Calculated properties

Calculations on an ultrathin sheet of C (uniaxial strain ε_yy = +1%, y in-plane and ⊥ shortest lattice vector) with PW91 yield a softest optical mode frequency at q = 0 (negative if unstable) of 814.9 1/cm.
Calculations on ZrGeO4 (space group I-4m2, tetragonal) with MACE-MPA-0+D3(BJ) (machine-learned potential) yield a softest optical mode frequency at q = 0 (negative if unstable) of 136.9 1/cm.
With DFT-PBEsol, we obtain for cinnabar CdTe (space group P3121, trigonal) a softest optical mode frequency at q = 0 (negative if unstable) of 14.77 1/cm.
With PW91, we obtain for Zn4TeSe2S (space group P-42m, tetragonal) a softest optical mode frequency at q = 0 (negative if unstable) of 47.88 1/cm.
With DFT-PBEsol, we obtain for ordered Ge0.25Si0.75 (space group P-4m2, tetragonal) a softest optical mode frequency at q = 0 (negative if unstable) of 113.6 1/cm.
Calculations on WRuIrCo (space group Pmmm, orthorhombic) (-0.75% [100] uniaxial strain) with DFT-PBEsol yield a softest optical mode frequency at q = 0 (negative if unstable) of 99.21 1/cm.
With PET-OMat-S (machine-learned potential), we obtain for Zn5HgTe6 (space group P3m1, trigonal) a softest optical mode frequency at q = 0 (negative if unstable) of 19.93 1/cm.
With PET-OMat-S (machine-learned potential), we obtain for TiSiC2 (space group P63mc, hexagonal) a softest optical mode frequency at q = 0 (negative if unstable) of 87.64 1/cm.
With DFT-PBE, we obtain for HfAl (space group P-6m2, hexagonal) a softest optical mode frequency at q = 0 (negative if unstable) of 149.8 1/cm.
With DFT (LDA), we obtain for In2PBr (space group R3m, rhombohedral) a softest optical mode frequency at q = 0 (negative if unstable) of 25.41 1/cm.
Calculations on CaCdGeSe3 (space group P-6, hexagonal) with PET-OMat-S (machine-learned potential) yield a softest optical mode frequency at q = 0 (negative if unstable) of -133.1 1/cm.
With GFN1-xTB (tight binding), we obtain for In3P2As (space group P3m1, trigonal) (+0.75% equibiaxial strain in (0001)) a softest optical mode frequency at q = 0 (negative if unstable) of 29.95 1/cm.